Calculations on Cs2UF8 (Imm2) with r2SCAN + SOC yield a hole-band spin splitting of 0.00 meV and a spin-splitting energy ΔE (CB) of 8 meV.

Calculations on Cs$_{4}$CaMg$_{3}$F$_{12}$ (R$\bar{3}$m) with r2SCAN + SOC yield a hole-band spin splitting of 0.00 meV, a valence-band linear Rashba/Dresselhaus spin-splitting coefficient of 0.00 eV Å, a spin-splitting energy ΔE (CB) of 0.00 meV and a CB spin-splitting coefficient α of 0.00 eV Å.

Calculations on DyRhGe (Pnma) with r²SCAN yield a Dy 5d PDOS at E$_{F}$ (states/eV/Dy atom) of 0.42, a Rh 4d PDOS at E$_{F}$ (states/eV/Rh atom) of 0.38, a Ge 4s PDOS at E$_{F}$ (states/eV/Ge atom) of 0.025 and a Ge 4p PDOS at E$_{F}$ (states/eV/Ge atom) of 0.31.

With r²SCAN, we obtain for GdAuSi (P63/mmc) a net magnetic moment μ of 2.4 μB/atom.

Calculations on Mg$_{4}$NiRh (I422) with r²SCAN yield a mean Mg Bader volume of 7.9 Å3, a mean Ni Bader volume of 31.3 Å3 and a mean Rh Bader volume of 42.8 Å3.

Calculations on Li$_{3}$PaSe$_{4}$ (P2/c) with r²SCAN yield an electron effective mass in a direction tilted 8 degrees from the c axis of 15 m_e and a conduction-band effective mass 8° off the bc-plane normal of 22 m_e.

With r²SCAN, we obtain for Li$_{6}$Pd$_{2}$O$_{7}$ (P$\bar{1}$) a volume of 9 Å³ per atom.

With r2SCAN+rVV10, we obtain for CsSb$_{2}$Br$_{7}$ (P$\bar{1}$) an effective mass of electrons of 2.20 m_e.